1. 4H-SiC [P6₃mc], pair made of a vacant C site and vanadium on the Si site, 4H polytype, charge +2, spin 1/2, on the hexagonal site of C and the quasi-cubic site of Si, about Cs symmetry, nucleus: C with 4 Si at 1.86 to 1.97 Å, 2.85 Å from the atom with the most spin: HSE06 smallest-magnitude principal component of the carbon-13 HFC tensor 5.92 MHz, ¹³C hyperfine principal value A_2 (intermediate in magnitude) 7.11 MHz, largest-magnitude principal value of the ¹³C hyperfine tensor 14.3 MHz, core-polarization contribution to the ¹³C isotropic hyperfine coupling constant -1.77 MHz
2. C [Fd-3m], H–Mg defect pair (Hᵢ–Mg_C), charge 0, spin 1/2, about Cs symmetry, nucleus: C with 4 C at 1.50 to 1.60 Å and 1 Mg at 2.01 Å, 1.53 Å from the atom with the most spin, mean of 2 alike: HSE06 smallest-magnitude principal component of the carbon-13 HFC tensor -7.23 MHz, ¹³C hyperfine principal value A_2 (intermediate in magnitude) -11.1 MHz, largest-magnitude principal value of the ¹³C hyperfine tensor -12.0 MHz, core-polarization contribution to the ¹³C isotropic hyperfine coupling constant 0.27 MHz
3. monoclinic HfO2 [P21/c], C on O's site next to Sn on Hf's site, charge -1, spin 1/2, on the O site with 4 Hf at a mean 2.20 Å, about C1 symmetry, nucleus: C with 1 Sn at 2.06 Å and 3 Hf at 2.24 to 2.31 Å, part of the defect and with the most spin: HSE06 (remark: this charge is never the stable one) smallest-magnitude principal component of the carbon-13 HFC tensor -25.2 MHz, ¹³C hyperfine principal value A_2 (intermediate in magnitude) -26.3 MHz, largest-magnitude principal value of the ¹³C hyperfine tensor 159 MHz, core-polarization contribution to the ¹³C isotropic hyperfine coupling constant -71.6 MHz